wurtzite InN (P63mc), +1% biaxial strain in the (0001) plane | PBE+D3 | energy relative to the unstrained structure 2.329 meV atom⁻¹ | average in-plane stress (tensile positive) 2.301 GPa
tin selenide, atomically thin sheet, biaxially strained in plane by +2% | DFT (LDA) | energy relative to the unstrained structure 7.142 meV atom⁻¹ | mean in-plane 2D stress (positive = tensile) 1.198 N/m
ordered InSe0.75S0.25 (#160), -0.8% (0001) biaxial strain | PBE+D3 (remark: doubtful: it includes the strain energy of another functional's geometry) | energy relative to the unstrained structure 2.458 meV atom⁻¹
GeSb2SeTe3, atomically thin sheet, biaxially strained in plane by -1.5% | PET-MAD-S 1.6 (machine-learned potential) | energy relative to the unstrained structure 2.387 meV atom⁻¹ | mean in-plane 2D stress (positive = tensile) -1.209 N/m
Dy2IrNi (#225), under uniaxial strain of +1.5% in the [001] direction, other dimensions fixed | PET-OMat-S (machine-learned potential) | energy relative to the unstrained structure 2.221 meV atom⁻¹ | uniaxial stress (tension positive) 2.385 GPa
wurtzite magnesium oxide (#186), -0.8% [1-100] uniaxial strain | rigid-ion Morse (force field) | energy relative to the unstrained structure 0.170 meV atom⁻¹ | uniaxial stress (tension positive) -0.562 GPa
NiRu (#166), +1.2% (0001) biaxial strain | CHGNet 0.3.0 (machine-learned potential) | energy relative to the unstrained structure 3.749 meV atom⁻¹ | average in-plane stress (tensile positive) 3.960 GPa
ordered Ta0.5Nb0.5Co3 (#123), applied [110]–[001] shear of +1.8% | SevenNet-0 (machine-learned potential) | energy relative to the unstrained structure 0.998 meV atom⁻¹ | shear stress 1.464 GPa